## BaWO3(SeO3) (P2_1/c)
DFT-r2SCAN results
me*: 2.20 mₑ